Simulation summary

Si1 Zn1 Zr1 [Pnma, orthorhombic]
functional: r2SCAN
remark: metallic, and in good metals electrons carry most of the heat
bulk/shear modulus ratio: 1.54
P-wave velocity VP: 6.27 km s⁻¹
transverse elastic wave velocity vt: 3.70 km s⁻¹
mean sound speed: 4.10 km s⁻¹
ΘD: 481 K
κ_min: 1.2 W/mK

Br8 Cs1 K2 V1 [P2/m, monoclinic]
functional: r2SCAN+rVV10
modulus of the potassium nuclear quadrupole coupling e²Qq/h: 1.48 MHz
highest nuclear quadrupole resonance frequency of potassium: 0.745 MHz
EFG tensor eigenvalue Vzz for V: 7.69 ×10²¹ V/m²
ηQ(V): 0.25
modulus of the vanadium nuclear quadrupole coupling e²Qq/h: 9.67 MHz
highest nuclear quadrupole resonance frequency of vanadium: 2.06 MHz